crystal, symmetry, system, functional, result
orthorhombic lanthanum iridium oxide (LaIrO3), Pnma, -, r2SCAN meta-GGA, density 9.89 g/cm³; energy above competing phases 75 meV/atom; cohesive energy 6.15 eV/atom
orthorhombic lanthanum niobium oxide (La3Nb3O11), Pnnn, -, HSE06 hybrid DFT, calculated band gap 1.13 eV
triclinic Ag20Ge10OS20, P-1, H in an interstitial position (H_i), "the study of a defect (r2SCAN, against HSE06's band edges)", "defect's formation energy in mid-gap, under the growth that favours it 1.25 eV"
orthorhombic CuAsSe, Pbcn, -, HSE06 hybrid DFT, calculated least direct gap 0.67 eV
rhombohedral bismuth titanium oxide (Bi6TiO14), R32, -, r2SCAN meta-GGA, magnetic moment 0.00 μB/atom
Zn(NH2)F, Pmm2, -, r2SCAN meta-GGA, shear modulus 10 GPa; Young's modulus 28 GPa
HgW4S8, Amm2, -, r2SCAN meta-GGA, density 5.94 g/cm³; energy above competing phases 27 meV/atom; cohesive energy 5.12 eV/atom
rhombohedral thallium cadmium oxide (Tl2CdO2), R-3m, -, r2SCAN meta-GGA, volume 20.3 Å³/atom
orthorhombic gallium aluminum arsenide (Ga2AlAs3), Pmn2_1, (010) surface, the study of adsorption in HSE06+D4 (starting from r2SCAN+rVV10's structures), adsorption energy of O by HSE06+D4 1.16 eV; adsorption energy of S by HSE06+D4 -0.19 eV; adsorption energy of O less that of S by HSE06+D4 1.35 eV
Pd5AuSn2, Cmmm, -, r2SCAN meta-GGA, shear modulus 46 GPa; Young's modulus 126 GPa
BaAg23CdNi7F48, P-1, -, r2SCAN+U, magnetic moment 0.09 μB/atom
fergusonite LuNbO4, C2/c, -, HSE06 hybrid DFT, magnetic moment 0.00 μB/atom